Simulation summary

According to r²SCAN, an In atom (bonded to 6 O at 2.07 to 2.42 Å) in glassy InGaZnO4 (pristine structure from quench run 1) (remark: such values missed their lab check, which had only other elements; a learned potential made the glass) has a ¹¹⁵In nuclear quadrupole coupling constant (C_Q) of 120 MHz and an EFG asymmetry parameter η of 0.46.